Simulation summary

(101)-oriented α-cristobalite SiO₂ capped with 4.9 Cl atoms per nm² of surface, reaction Cl* + Hf(MeCp)2Me(OMe) → OMe* + Hf(MeCp)2MeCl (Hf(MeCp)2Me(OMe) = methoxo(methyl)bis(methylcyclopentadienyl)hafnium), slab cell with a surface area of 1.63 nm² by rev-vdW-DF2//r²SCAN+rVV10 (remark: not checked against measurements) -> ΔE_rxn (separated reactants → adsorbed products) -1.06 eV, energy of the separated products relative to the separated reactants -0.69 eV, energy required to desorb the gaseous product 0.38 eV
clean tungsten (110) surface, reaction [C4H9S]* + MoO2Br2 → Br* + [C4H9S]MoO2Br at a full inhibitor layer of butanethiol (bound by BuSH → C4H9S* + ½ H2; 6.1 per nm²), slab cell with a surface area of 1.48 nm² by optB88-vdW//r²SCAN+rVV10 (remark: not checked against measurements; from a constrained structure, not a true saddle; the top may be a constrained point on the way into the layer) -> transition-state level, with the zero of energy at the separated reactants 2.44 eV
amorphous HfO₂ at 6.7 OH per nm² with surface O-MoO₂Br* formed via O-H* + MoO₂Br₂ → O-MoO₂Br* + HBr, H2 adsorbed, 1.19 nm² slab cell, gas phase at 10 Pa by transition-state theory on optB88-vdW//r²SCAN+rVV10 (remark: not checked against measurements; one patch of a glass that a learned potential made) -> log10 θ_eq of the intact molecule at 250 °C, neglecting reactions -7.3
TiN (100), bare, bis(ethylcyclopentadienyl)manganese adsorbed, slab cell with a surface area of 1.16 nm² by rev-vdW-DF2//r²SCAN+rVV10 (remark: not checked against measurements; crowded by its periodic images; the adsorbed molecule has a nearly broken bond; the gas's spin state is unsure) -> molecular adsorption energy (negative if bound) -1.76 eV
clean copper (111) surface, reaction [C6H6N]* + CoCp(CO)2 → C5H5* + [C6H6N]Co(CO)2 (CoCp(CO)2 = dicarbonyl(cyclopentadienyl)cobalt) at a full inhibitor layer of aniline (bound by aniline → C6H6N* + ½ H2; 5.4 per nm²), less one molecule per cell,, 1.48 nm² slab cell, gas phase at 10 Pa by transition-state theory on rev-vdW-DF2//r²SCAN+rVV10 (remark: not checked against measurements; a higher saddle may lie on the way; a lower path may exist; an inhibitor lifts off the surface, over an unknown barrier; from a constrained structure, not a true saddle; with estimated vibrations) -> log10 of the site-normalised net rate (s⁻¹) at 150 °C, parallel reactions not considered -28.6, log10 of the site-normalised net rate (s⁻¹) at 250 °C, parallel reactions not considered -23.3, log10 of the site-normalised net rate (s⁻¹) at 350 °C, parallel reactions not considered -19.6
disordered RuO2 layer on Ru(0001), with 3.8 OH per nm² (a model of ruthenium's native oxide), carrying the product of O-H* + Ru(tmm)(CO)3 → O-Ru(CO)3(tmm·H)*, reaction Ru(CO)3(tmm·H)* + H2 → RuH(CO)3(tmm·H)* + H* (with that H on an atom that held the fragment), 1.57 nm² cell by RPBE//r²SCAN+rVV10 (remark: not checked against measurements; its electronic state is in doubt; one patch of a glass that a learned potential made; the reference surface relaxed to a lower form) -> surface reaction barrier starting from the adsorbed state 1.59 eV, transition-state level, with the zero of energy at the separated reactants 1.72 eV, ΔE_rxn (separated reactants → adsorbed products) 0.74 eV
wurtzite CoO(0001) with 5.7 bridging OH per nm² (a model of cobalt's native oxide), reaction MoCl5 → MoCl4* + Cl* at a full inhibitor layer of butylphosphonic acid (bound by BuPO3H2 → PC4H10O3* + H*; 2.8 per nm²), 1.40 nm² cell, gas at 10 Pa by transition-state theory on rev-vdW-DF2//r²SCAN+rVV10 (remark: not checked against measurements; from a constrained structure, not a true saddle; this method nearly closes the oxide's gap; with estimated vibrations) -> common logarithm of the forward reaction rate coefficient (per second, from the adsorbed state) at 400 °C 4.2
bare Mo(110), reaction Si(NCO)4 → Si(NCO)3* + NCO* at a full inhibitor layer of aniline (bound by aniline → C6H6N* + ½ H2; 2.6 per nm²), less one molecule per cell,, 1.54 nm² cell by rev-vdW-DF2//r²SCAN+rVV10 (remark: not checked against measurements) -> transition-state level, with the zero of energy at the separated reactants -2.76 eV, TS energy on the inhibited surface relative to that on the uninhibited surface, each at its best site 0.98 eV, ΔE_rxn (separated reactants → adsorbed products) -2.85 eV
clean ruthenium (10-10) surface, reaction C5H14NSi* → CH2* + C4H12NSi* at a full inhibitor layer of (dimethylamino)trimethylsilane (bound by SiMe3(NMe2) → SiC5H14N* + ½ H2; 2.2 per nm²), slab cell with a surface area of 0.92 nm² by transition-state theory on r²SCAN+rVV10 (remark: this method missed its lab check on layers' densities and losses; r2SCAN+rVV10's magnetism here may be an artefact; with estimated vibrations) -> Arrhenius activation energy in the forward direction at 250 °C 0.27 eV, log10 of the forward pre-exponential factor (in s⁻¹) at 250 °C 12.5, log10 of the forward reaction rate constant in s⁻¹, T = 250 °C 9.9, log10 of the site-normalised forward rate (s⁻¹) at 250 °C, reverse step neglected 9.9
clean CoSi₂(111) terminated by a Si-Co-Si trilayer, tetrakis(dimethylamido)hafnium adsorbed on a full inhibitor layer of aniline (bound by aniline → C6H6N* + H*; 3.6 per nm²), 1.10 nm² slab cell, gas phase at 10 Pa by transition-state theory on rev-vdW-DF2//r²SCAN+rVV10 (remark: not checked against measurements; with estimated vibrations) -> log10 θ_eq of the intact molecule at 250 °C, neglecting reactions -9.9
clean cobalt (0001) surface, tetrakis(dimethylamido)hafnium adsorbed on a full inhibitor layer of butanal (bound by butanal → C4H7O* + ½ H2; 6.1 per nm²), slab cell with a surface area of 1.47 nm² by optB88-vdW//r²SCAN+rVV10 (remark: not checked against measurements) -> molecular adsorption energy (negative if bound) -0.78 eV
bare Ru(0001) vs. a-Ta₂O₅ (4.7 OH/nm²), initial uptake of tris(acetylacetonato)ruthenium with no inhibitor, gas-phase precursor at a pressure of 10 Pa by transition-state theory on rev-vdW-DF2//r²SCAN+rVV10 (no better than guessing on published processes) (remark: this method missed its lab check on sticking probabilities; first steps on ideal surfaces, not a film's selectivity; one patch of a glass that a learned potential made; the limits are for a further step that takes 1 s or no time; the slab has a lower form; this approach missed its lab check on selectivity; uptake on Ru(0001) may be too high) -> lower bound on log10 of the ratio of uptake rates, Ru(0001) to Ta₂O₅, at 150 °C 0.0, maximum log10 ratio of uptake rates, Ru(0001) over Ta₂O₅, at 150 °C (upper bound) 8.6
amorphous Si3N4 with 4.3 NH2 and 4.3 NH per nm², carrying the product of Ru(PhEt)(Et-chd) → Ru(PhEt)* + Et-chd, reaction Ru(PhEt)* + H2 → Ru(PhEt)(H2) (which leaves the surface, with the co-reactant's H-H bond parted), 1.16 nm² slab cell, gas phase at 10 Pa by transition-state theory on ωB97M-V//r²SCAN+rVV10 (remark: not checked against measurements; a higher saddle may lie on the way; a lower path may exist; a spin crossing wasn't calculated; an upper limit; includes a rearrangement of the surface; its edge-sharing tetrahedra may be unusually reactive; its electronic state is in doubt; one patch of a glass that a learned potential made; the precursor's own reaction is doubtful; the reference surface relaxed to a lower form; the slab has a lower form; the surface rearranged as it relaxed) -> Arrhenius activation energy at 250 °C, relative to the adsorbed state 0.65 eV, common logarithm of the forward reaction rate coefficient (per second, from the adsorbed state) at 250 °C 4.5
bare Mo(110) versus β-Si3N4(0001) with 6.0 Cl and 6.0 NH per nm², initial uptake of MoCl5 with no inhibitor, precursor at 10 Pa by transition-state theory on rev-vdW-DF2//r²SCAN+rVV10 (no better than guessing on published processes) (remark: this method missed its lab check on sticking probabilities; first steps on ideal surfaces, not a film's selectivity; the limits are for a further step that takes 1 s or no time; this approach missed its lab check on selectivity; uptake on Mo(110) may be too high) -> lower limit of log10 of the uptake rate on Mo(110) over that on chlorinated Si3N4 (550 °C) 13.8, upper limit of log10 of the uptake rate on Mo(110) over that on chlorinated Si3N4 (550 °C) 15.3
amorphous Al2O3 with 7.2 OH per nm², carrying the product of O-H* + Ru(acac)2(CO)2 → O-Ru(acac)(CO)2* + Hacac, H2 adsorbed, 2.22 nm² slab cell, gas phase at 10 Pa by transition-state theory on r²SCAN+rVV10 (remark: not checked against measurements; one patch of a glass that a learned potential made; the slab has a lower form) -> log10 θ_eq of the intact molecule at 250 °C, neglecting reactions -3.8
bare WC(0001) with W termination, bis(ethylcyclopentadienyl)ruthenium adsorbed on a full inhibitor layer of (dimethylamino)trimethylsilane (bound by SiMe3(NMe2) → SiC4H12N* + CH3*; 1.1 per nm²), slab cell with a surface area of 0.88 nm² by transition-state theory on optB88-vdW//r²SCAN+rVV10 (remark: not checked against measurements; crowded by its periodic images; with estimated vibrations) -> Arrhenius desorption activation energy of the intact molecule at 250 °C 1.07 eV, lg(k_des/s⁻¹), molecular desorption, T = 150 °C 5.4, lg(k_des/s⁻¹), molecular desorption, T = 250 °C 7.9, lg(k_des/s⁻¹), molecular desorption, T = 350 °C 9.5
Si0.5Ge0.5(100), with OH on each dimer's Si and H on its Ge, on alternate sides of the row, reaction O-H* + MoO2Cl2 → O-MoO2Cl* + HCl at a full inhibitor layer of (dimethylamino)trimethylsilane (bound by SiMe3(NMe2) + H* → SiC3H9* + C2H7N; 3.3 per nm²), less one molecule per cell,, 1.22 nm² cell, gas at 10 Pa by transition-state theory on r²SCAN+rVV10 (remark: not checked against measurements; one random arrangement of the alloy; with estimated vibrations) -> Arrhenius activation energy at 400 °C, relative to the adsorbed state 0.72 eV, log10 of the prefactor of the reaction from the adsorbed state in s⁻¹ at 400 °C 13.2, common logarithm of the forward reaction rate coefficient (per second, from the adsorbed state) at 400 °C 7.8, decadic logarithm of the reverse reaction rate constant, k in s⁻¹, at 400 °C 10.8, log10 of the reaction probability at 400 °C -3.9
hydroxylated monoclinic ZrO2(-111), with 4.5 bridging OH per nm², reaction Ru(acac)2(CO)2 → RuC12H14O6* (in which its C bonds to the surface's O; Ru(acac)2(CO)2 = bis(acetylacetonato)dicarbonylruthenium), 1.33 nm² cell by HSE06-D3(BJ)//r²SCAN+rVV10 (remark: r2SCAN+rVV10 missed its lab check on barriers; the saddle may be that of another motion) -> transition-state level, with the zero of energy at the separated reactants 0.35 eV
bare cubic TaN(100), distorted, reaction HfCpCl3 → C5H4Cl3Hf* + H* (by C-H scission, on the surface's metal atoms; HfCpCl3 = trichloro(cyclopentadienyl)hafnium), 1.54 nm² cell, gas at 10 Pa by transition-state theory on rev-vdW-DF2//r²SCAN+rVV10 (remark: this method missed its lab check on sticking probabilities; a structure isn't fully relaxed; its electronic state is in doubt; the ideal slab's distortion is peculiar to this cell; with estimated vibrations) -> log10 of the site-normalised net rate (s⁻¹) at 150 °C, parallel reactions not considered 1.2, log10 of the site-normalised net rate (s⁻¹) at 250 °C, parallel reactions not considered 3.3, log10 of the site-normalised net rate (s⁻¹) at 350 °C, parallel reactions not considered 4.0, log10 of the site-normalised net rate (s⁻¹) at 450 °C, parallel reactions not considered 4.0
Ge(100) (2×1) reconstructed surface with every dimer atom capped by one H, reaction Ge-H* + SiCl4 → Ge-Cl* + SiHCl3, slab cell with a surface area of 1.28 nm² by r²SCAN+rVV10 (remark: not checked against measurements) -> ΔE_rxn (separated reactants → adsorbed products) -0.19 eV, energy of the separated products relative to the separated reactants 0.08 eV, energy required to desorb the gaseous product 0.27 eV
clean NiSi(010) (Pnma setting, b the shortest axis), reaction [C4H9S]* + Ru(tmm)(CO)3 → [C4H9S]Ru(tmm)(CO)2* + CO (Ru(tmm)(CO)3 = tricarbonyl(trimethylenemethane)ruthenium) at a full inhibitor layer of butanethiol (bound by BuSH → C4H9S* + H*; 4.4 per nm²), slab cell with a surface area of 1.13 nm² by rev-vdW-DF2//r²SCAN+rVV10 (remark: not checked against measurements; the slab has a lower form) -> ΔE_rxn (separated reactants → adsorbed products) 1.53 eV, energy of the separated products relative to the separated reactants 2.19 eV